{"formula": "amorphous In-Ga-Zn-O (In:Ga:Zn = 1:2:1)", "case": "O atom (neighbours Ga at 1.83 Å (which has 4 O), Ga at 1.90 Å (3 O), In at 2.22 Å (6 O); 3.27 Å from the defect) at an O vacancy holding one H (charge 0; as H on metal; the missing O was bonded to 1 In, 1 Ga and 1 Zn; nearest metals Ga at 1.8 Å, Zn at 2.2 Å, In at 2.5 Å, Zn at 3.2 Å and Ga at 3.2 Å)", "xc": "HSE06 on r2SCAN geometries", "remark": "a learned potential made the glass; this form is never the stable one in HSE06", "N_s↑ − N_s↓ in the atom's PAW sphere [electrons]": 0.010, "p-orbital spin population in the atom's PAW sphere [electrons]": 0.050}
{"formula": "amorphous ternary oxide containing gallium and zinc in a mole ratio of 2 to 1", "case": "Zn atom (neighbours O at 1.91, 2.00 and 2.02 Å; nearest metal Ga at 2.70 Å; 3.17 Å from the defect) at an O vacancy holding one H (charge 0; as H on metal; the missing O was bonded to 2 Ga and 1 Zn; nearest metals Ga at 1.8 Å, Zn at 2.0 Å, Ga at 2.4 Å, Ga at 2.6 Å and Zn at 3.2 Å)", "xc": "LAK on r2SCAN geometries", "remark": "a learned potential made the glass; it may ionize in a larger cell; this form is never the stable one in HSE06", "N_s↑ − N_s↓ in the atom's PAW sphere [electrons]": 0.033, "p-orbital spin population in the atom's PAW sphere [electrons]": 0.041, "atomic d spin population ρ_d within the PAW radius [electrons]": 0.019}